First-principles data

Within DFT (r2SCAN), Au4Ba3Sr3 (Amm2, no. 38) is found to have an elastic constant C11 of 42.9 GPa, an elastic constant C12 of 25.4 GPa, an elastic constant C13 of 23.7 GPa, an elastic constant C22 of 43.3 GPa, an elastic constant C23 of 18.3 GPa and an elastic constant C33 of 40.1 GPa. Within DFT (r2SCAN), Hg2Sn2Sr (C2/m, no. 12) is found to have an elastic constant C46 of -5.0 GPa. Within DFT (r2SCAN), CaGeF6 (R-3) is found to have an elastic constant C15 of -10.7 GPa. BaNiSb2 (Cmcm, no. 63) was studied in r2SCAN+rVV10, where its elastic constant C44 equals 27.2 GPa, its elastic constant C55 equals 33.7 GPa and its elastic constant C66 equals 38.5 GPa.